Computed values

Calculations on a germanium atom occupying an aluminum lattice site (Ge_Al) in Ca3Al3Si2TaO14 (space group P321) (substituted fraction x = 1/9) with r2SCAN meta-GGA yield a net spin moment of the cell of 1 μB and a largest spin moment on one atom of 0.193 μB.

Calculations on the neutral yttrium vacancy (V_Y) (site 2 of 3) in Y3Sc4AlN8 (space group P2) (32-atom supercell) with r2SCAN meta-GGA (remark: doubtful: the moment doesn't fit the electron count, so bands are partly filled on this k-mesh) yield a net spin moment of the cell of 2.097 μB and a largest spin moment on one atom of 0.245 μB.

Calculations on the neutral sulfur vacancy (V_S) (site 2 of 4) in ordered Sn0.8Ge0.2S0.8Se0.2 (space group Cm) (30-site supercell, all Δμ = 0 relative to the elemental phases) with OFR2 (remark: doubtful: it includes the strain energy of another functional's geometry) yield a defect formation energy of 1.97 eV.

With vdW-DF-cx, we obtain for the neutral oxygen vacancy (V_O) (site 4 of 12) in BaPdI4O12 (space group P1) (36-site supercell, all Δμ = 0 relative to the elemental phases) (remark: doubtful: it includes the strain energy of another functional's geometry) a defect formation energy of 1.25 eV.

Calculations on SnGe3C (space group Cm) with GGA-PBEsol yield a density of states within about 0.4 eV of the Fermi level of 0.148 states/eV per atom.

Calculations on a (010) thin film of Ca3YZr2N6 (~10 Å slab cut parallel to {11-20} of the hexagonal parent structure, with Cd occupying the outermost Ca sites) with HSE06 hybrid DFT yield a calculated band gap of 0.00 eV.

Calculations on Pd5Ag4 (space group I4/mmm) with EAM (force field) yield a lowest optical phonon at the zone centre (negative if imaginary) of 89.94 cm⁻¹.

With GGA-PBEsol, we obtain for ordered Cd0.2Hg0.4Zn0.4S (space group Cm) a mean electron mass of 0.08 electron masses.

With HISS, we obtain for Bi3SbTe6 (010) (space group P21/m) (film thickness 4.3 Å) a calculated band gap of 1.80 eV.

Calculations on a bromine atom occupying an iodine lattice site (Br_I) (next to 2 In, 3 Rb and 1 Tl) in Rb2TlInI4 (space group P2/m) (substituted fraction x = 1/16) with B3PW91 yield a calculated widest gap near the Fermi level of 3.830 eV and a calculated gap between filled and empty levels of 3.830 eV.

With r2SCAN+D3(BJ), we obtain for HgGaTeI (space group P3m1) a volume of 33.3 Å³ per atom.

Calculations on VFeSb (11-20) (space group P63/mmc) (film thickness 8.7 Å) with HSE12s yield a density of states within about 0.2 eV of the Fermi level of 0.208 states/eV per atom, a spin polarisation near the Fermi level of -29.55 % and a largest spin moment on one atom of 3.368 μB.

Calculations on Sr2NiZn2P3 (space group P63/mmc) with r2SCAN+rVV10 yield a density of states within about 0.4 eV of the Fermi level of 0.312 states/eV per atom and a largest spin moment on one atom of 0.242 μB.

Calculations on a rhodium atom occupying a cobalt lattice site (Rh_Co) in Nb3Co (space group Pm-3n) (substituted fraction x = 1/8) with DFT-LDA (remark: doubtful: it includes the strain energy of another functional's geometry) yield a substitution energy of -0.80 eV.

Calculations on the (110) surface of VRhSb (space group F-43m) (4.2 Å film) with r2SCAN meta-GGA (remark: doubtful) yield a work function of 4.52 eV.

Calculations on a substitutional Bi impurity at the Ir site in RhIr2Te6 (space group C2/m) (1 in 12) with r2SCAN meta-GGA yield a density of states within about 0.4 eV of the Fermi level of 0.318 states/eV per atom.